amorphous In-Ga-Zn-O (In:Ga:Zn = 4:2:3), In atom (bonded to 4 O and 1 H; to 4 O without the defect; 2.01 Å from the defect) at interstitial H (charge -1; as H on metal; nearest metals Zn at 1.7 Å, In at 2.0 Å, Zn at 2.4 Å, Ga at 3.2 Å and In at 3.2 Å) | LAK on r2SCAN geometries (remark: such values missed their lab check, which had only other elements; a learned potential made the glass; usually not the lowest form at this charge) | nuclear quadrupole interaction constant C_Q(¹¹⁵In) -338 MHz
gaseous Co(CO), name: carbonylcobalt | r2SCAN-D4//ωB97X-D3(BJ) (remark: not checked against measurements) | vertical electron affinity (VEA) 0.94 eV | adiabatic electron affinity (EA_a) 1.00 eV | first VDE of the corresponding monoanion 1.00 eV
Si2N2O (Cmc21), Fe-on-Si substitution (FeSi), charge -1, spin 5/2, about C1 symmetry, nucleus: N with 2 Si at 1.67 to 1.68 Å and 1 Fe at 1.91 Å, 1.91 Å from the atom with the most spin | r2SCAN on HSE06 geometries | quadrupolar coupling constant C_Q for nitrogen-14 -1.17 MHz | spin-up minus spin-down electron count in the atom's Voronoi cell 0.189 electrons
the reaction Si(CH3)2(N(C(CH3)(NCH3))(CH3))* → Me-amd* + Si(CH3)2* on Cu(111), Me-amd: N,N'-dimethylacetamidinate | optB88-vdW//rev-vdW-DF2 (remark: the same calculation in rev-vdW-DF2 missed its lab check) | activation energy (E_a) relative to the adsorbed reactant state 0.67 eV
H-passivated Si(001)-2×1, neutral N atom on Si's site, 2.36 nm² surface cell | HSE06-D3(BJ)//r2SCAN+rVV10 (remark: r2SCAN+rVV10 missed its lab check; includes a rearrangement of the surface; the dopant has lost some of that site's bonds) | segregation energy from the ninth atomic layer to the second atomic layer (negative if favourable) -0.95 eV
splitting of chemisorbed SiBr3 into adsorbed SiBr2 and a bromine adatom on Si-terminated Mo3Si(110) | harmonic transition-state theory on rev-vdW-DF2 (remark: this method missed its lab check on barriers) | log10 of the forward rate constant in s⁻¹ at 200 °C 10.7 | log10 of the forward rate constant in s⁻¹ at 300 °C 11.0 | log10 of the forward rate constant in s⁻¹ at 400 °C 11.3 | log10 of the site-normalized backward rate constant in s⁻¹ at unit coverages, 300 °C 11.1
surface of dried amorphous SiO2, with exposed Si atoms under strain and 1.4 free OH per square nanometre, surface Si atom (bonded to 3 O, and to C of the adsorbate; 1.4 Å below the adsorbate-free surface's top heavy atom) beside reacted AlEt3 (split into C4H10Al (on O) and C2H5 (on Si)), adsorption density 0.69 nm⁻² | r2SCAN ΔSCF on r2SCAN+rVV10 geometries (remark: its lab check passed, but had no case like this; one small patch, and a learned potential made the glass; the surface is metastable, as it has a lower form; other products may be lower) | Si 2p3/2 core ionization energy (relative to the vacuum level of the surface with no adsorbate, calibrated using one experimental peak) 108.18 eV | binding energy offset of the silicon 2p3/2 photoemission peak from the substrate's own peak -0.63 eV | Si 2p3/2 core-level shift excluding final-state screening, relative to the same line of the substrate -0.48 eV | final-state contribution to the Si 2p3/2 core-level shift relative to the substrate peak -0.15 eV
Σ51 (117)[1-10] symmetric tilt grain boundary in fcc Al | LAK + Landauer transport (remark: the same calculation in r2SCAN missed its lab check) | areal resistance 0.322 fΩ m² | average reflection probability R 31.6 % | Landauer conductance per unit area 0.9792 ×10¹⁵ S/m²
dissociative electron capture by SnH(OH)3 in the gas phase giving SnH(OH)2 + OH⁻ | r2SCAN-D4//ωB97X-D3(BJ) (remark: not checked against measurements) | reaction threshold energy from thermochemistry at 0 K 2.10 eV
P-4m2 Si3Ge with 3.8×10²⁰ B atoms/cm³ occupying 3.12% of the Ge positions, ordered alloy supercell, periodic charge-neutral doping, pristine r2SCAN lattice constants, SOC not included | HSE06 on r2SCAN geometries (remark: this method missed its lab check) | hole optical effective mass 0.330 m₀ | Drude plasma frequency 1.25 eV
amorphous HfO2 with 6.7 OH per nm², reaction O-H* + Ru(tmm)(CO)3 → O-Ru(CO)3(tmm·H)* (Ru(tmm)(CO)3 = tricarbonyl(trimethylenemethane)ruthenium) at a full inhibitor layer of 3-hexyne (bound by hexyne + H* → C6H11*; 2.5 per nm²), less one molecule per cell,, 1.19 nm² cell | rev-vdW-DF2//r2SCAN+rVV10 (remark: not checked against measurements; from a constrained structure, not a true saddle; one patch of a glass that a learned potential made; the true top may be higher) | E_TS relative to the separated reactants 0.71 eV | activation barrier relative to the adsorbed state 1.40 eV | ΔE_TS = E_TS(with inhibitor) − E_TS(without inhibitor), best site on each surface 0.18 eV
4H-SiC(000-1) with bilayer-height steps and H termination away from the reaction site, reaction N2(g) → N2* (addition to dangling bonds; one N atom bonds to each site) at an atom of a step's edge and a top atom bonded to it (bare Si and bare C), surface cell area 2.62 nm² | HSE06-D3(BJ)//r2SCAN+rVV10 (remark: r2SCAN+rVV10 missed its lab check on barriers) | E_a from the adsorbed state 1.25 eV | E_TS relative to separated reactants 1.04 eV | barrier for the reverse reaction 0.21 eV | overall energy barrier (largest rise from any state to a later one) 1.25 eV
gas-phase reaction NbBr3 → NbBr2 + Br | ωB97M-V//PBE0-D3(BJ) (remark: not checked against measurements) | enthalpy of reaction at 298 K 345.9 kJ mol⁻¹
O vacancy holding one H in amorphous In-Zn oxide (In:Zn = 5:1), averaged over sites | HISS + transition-state theory with r2SCAN prefactors (remark: a learned potential made the glass; not checked against measurements; only 10 of 21 sites gave a value; in r2SCAN it would probably ionise first at most sites) | log10 k_hop(100 °C) in s⁻¹, minimum-E_a H migration between metal cations, defect charge +1 -8.4 | log10 k_hop(250 °C) in s⁻¹, minimum-E_a H migration between metal cations, defect charge +1 -2.3 | log10 k_hop(400 °C) in s⁻¹, minimum-E_a H migration between metal cations, defect charge +1 1.1
amorphous In-Ga-Zn-O (In:Ga:Zn = 5:1:3), O atom (bonded to 1 In and 3 Zn; 2.76 Å from the defect) at an O vacancy (charge +2; the missing O was bonded to 1 In, 1 Ga and 2 Zn; nearest metals Zn at 2.0 Å, Zn at 2.3 Å, In at 2.6 Å, Ga at 2.9 Å and Ga at 3.2 Å) | LAK on r2SCAN geometries (remark: such values missed their lab check; a learned potential made the glass; includes a lasting rearrangement of the glass) | C_Q (e²qQ/h) of ¹⁷O -2.63 MHz
N on O's site with added H near the interface of amorphous SiO2 on amorphous InGaZnO4 (model 2), 1.5 Å into the amorphous InGaZnO4 from interface 1 | HSE06 hybrid DFT (remark: one site in one model; an unsure charge correction; the passivant doesn't stay bonded at the defect; a nearby site is lower; a lower state of another sort isn't counted; includes a wider rearrangement of the stack; its depth differs with its charge; not checked against measurements) | binding energy versus interstitial H 5.0 Å into amorphous InGaZnO4, positive if bound, p-type limit with E_F at the a-InGaZnO4 VBM 1.20 eV
gaseous RuCl3(NH2), name: amidotrichlororuthenium | PBE0-D3(BJ)//ωB97X-D3(BJ) (remark: not checked against measurements) | vertical IP 8.91 eV | AIE 8.77 eV | vertical electron affinity (VEA) 2.15 eV
bare amorphous InGaZnO4 substrate, Al atom (bonded to 2 C and Cl, and to O of the surface) of intact adsorbed AlMe2Cl, adsorption density 0.86 nm⁻² | r2SCAN on r2SCAN+rVV10 geometries (remark: one small patch, and a learned potential made the glass; at best metastable, as a reacted form is lower) | Bader effective charge of aluminum in the ground state 2.32 e | Bader charge on Al in the core-hole state, including the charge of the hole 2.44 e | gain in QTAIM electron population of the adsorbate due to the core hole (exaggerates the charge transfer) 0.20
α-Al2O3 (R-3c), F on O's site next to interstitial H, charge 0, atom: Al with 1 H at 1.73 Å, 5 O at 1.85 to 2.11 Å and 1 F at 2.16 Å, 1.7 Å from the defect | PBEsol ΔSCF on r2SCAN geometries (remark: such values missed their lab check, which had only other elements) | Al 2p core-level binding energy shift from the defect-free crystal 0.03 eV
an N vacancy in a stack of orthorhombic Hf0.5Zr0.5O2 between TiN(111) electrodes, 1.2 Å inside the electrode from interface 1, at a site bonded to 6 Ti, 6.3×10¹³ per cm² | r2SCAN meta-GGA (remark: one site in one model; not checked against measurements) | defect formation energy at the electrode Fermi level, referenced to N2 molecules 3.36 eV
Langmuir–Hinshelwood step Al(CH3)2* + MoOCl3* → Al(CH3)2Cl* + MoOCl2* on Mo(110) | rev-vdW-DF2 (remark: this method puts whole depositions too far uphill) | energy of reaction with all species adsorbed separately 0.07 eV
one lithium atom on an unsupported 1T-phase SnS2 monolayer with one sulfur vacancy on the upper side, as adsorbed, incident from above | r2SCAN+rVV10 | Bader charge on the Li atom 0.91 e | μ_Li (Hirshfeld) 0.00 μ_B | M_tot 1 μ_B | closest Li–S distance 2.34 Å
gas-phase formation of Nb(NH2NH)Cl4 and HCl from NbCl5 and N2H4 by protonolysis | PBE0-D3(BJ)//ωB97X-D3(BJ) (remark: the same calculation in ωB97M-V missed its lab check on transition metals' reaction enthalpies) | ΔH_rxn at 298 K -35.8 kJ mol⁻¹
Si(110), with one H on each top Si atom, reaction Si-H* + PH3 → Si-PH2* + H2, 1.25 nm² cell, gas at 10 Pa | transition-state theory on HSE06-D3(BJ)//r2SCAN+rVV10 (remark: r2SCAN+rVV10 missed its lab check on sticking probabilities; with estimated vibrations) | log₁₀ of the net reaction rate per surface site (s⁻¹) at 150 °C, side reactions ignored -21.1 | log₁₀ of the net reaction rate per surface site (s⁻¹) at 250 °C, side reactions ignored -16.7 | log₁₀ of the net reaction rate per surface site (s⁻¹) at 350 °C, side reactions ignored -13.7 | log₁₀ of the net reaction rate per surface site (s⁻¹) at 450 °C, side reactions ignored -11.5